[DFT (r2SCAN)] ZnAuMn4N2 [Amm2, no. 38]: elastic shear modulus = 74.3 GPa, E = 183 GPa, negative ratio of transverse to axial strain = 0.23, density = 8.57 g/cm³, bulk modulus under hydrostatic loading = 115 GPa, universal elastic anisotropy (A_U) = 0.04
[r2SCAN+U] Li2FeCr(PO4)2 [P21/m]: net magnetization = 0.00 μB/atom
[DFT (r2SCAN)] SnRhCoZr [F-43m, no. 216], Mössbauer signal from 119Sn nuclei: isomer shift at Sn nuclei (CaSnO3 or SnO2 standard) = 1.24 mm/s, ΔE_Q(Sn) = 0.00 mm/s
[r2SCAN+rVV10 shifted to the HSE06 gap] C14H12Cl2Te2 [C2/c, no. 15]: energy at which direct absorption first reaches 1 per micrometre = 3.23 eV, theoretical optical absorption onset relative to E_g = 0.32 eV, energy at which direct absorption first reaches 10 per micrometre = 4.03 eV, direct absorption coefficient at 589 nm = 0.00 per μm, η_max of an ideal 0.5 μm thick solar cell (direct transitions only) = 3.1 %
[r2SCAN+U] V2Cd2CuO8 [P-1, no. 2]: n(O 2p) per atom summed over filled states = 5.0, normalized first moment of the occupied O 2p projected density of states about the VBM = -2.50 eV
[DFT (r2SCAN)] Y2Pd3Ag2 [C2/m]: n(Y 4d) per atom summed over filled states = 2.1, yttrium 4d band centre (filled states only, Fermi level at zero) = -2.51 eV, n(Pd 4d) per atom summed over filled states = 9.4, palladium 4d band centre (filled states only, Fermi level at zero) = -2.86 eV, n(Ag 4d) per atom summed over filled states = 9.8, silver 4d band centre (filled states only, Fermi level at zero) = -4.97 eV
[r2SCAN+rVV10] CaIn2Bi [I-4m2]: unscreened Drude plasma frequency ħω_p = 4.70 eV, minimum unscreened plasma energy over polarizations = 4.41 eV, lowest plasmon frequency = 12.17 eV, −Re(ε)/Im(ε) at a wavelength of 633 nm = 0.92, total solar absorptance of an opaque surface = 27 %, fraction of daylight transmitted by a 10-nm-thick film = 19 %
[DFT (r2SCAN)] strontium aluminosilicate [C2/c, no. 15]: single-crystal elastic constant C46 = 7.2 GPa
[r2SCAN shifted to the HSE06 gap] NpTbK2O6 [Fm-3m, no. 225]: energy at which direct absorption first reaches 10 per micrometre = 4.03 eV, direct absorption coefficient at 589 nm = 0.00 per μm, η_max of an ideal 0.5 μm thick solar cell (direct transitions only) = 0.2 %
[DFT (r2SCAN)] FeMgY3 [C2/m, no. 12]: maximum spin moment within an atomic sphere = 2.49 Bohr magnetons
[DFT (r2SCAN)] Nb3Ta3Sb2 [Pmm2, no. 25]: worst-axis ρ_0λ = 33.1 ×10⁻¹⁶ Ω m²
[DFT (r2SCAN)] AgSr [Cmcm, no. 63]: worst-axis ρ_0λ = 23.0 ×10⁻¹⁶ Ω m²
[DFT (r2SCAN)] Al3Sc12Y [P4/mmm, no. 123]: mean net atomic charge of Sc from Bader analysis = 0.66 e, mean net atomic charge of Al from Bader analysis = -2.37 e
[r2SCAN+U] MnAg2LiCl6 [P1, no. 1]: n(Ag 4d) per atom summed over filled states = 9.7, normalized first moment of the occupied Ag 4d projected density of states about the VBM = -2.38 eV, n(Mn 3d) per atom summed over filled states = 5.2, normalized first moment of the occupied Mn 3d projected density of states about the VBM = -3.03 eV, n(Cl 3p) per atom summed over filled states = 5.6, normalized first moment of the occupied Cl 3p projected density of states about the VBM = -2.54 eV
[r2SCAN+rVV10] InSb2Se [R3m, no. 160] (remark: metallic, and in good metals electrons carry most of the heat): Pugh's ratio B/G = 2.85, longitudinal sound velocity = 2.91 km/s, S-wave velocity V_S = 1.42 km/s, average sound velocity = 1.60 km/s, T_D = 155 K, minimum lattice contribution to the thermal conductivity = 0.34 W/(m K)
[r2SCAN+rVV10] tellurium dioxide [Pnma, no. 62]: main component V_zz of the EFG tensor at Te = -62.1 ×10²¹ V/m², (V_xx − V_yy)/V_zz at the Te site = 0.33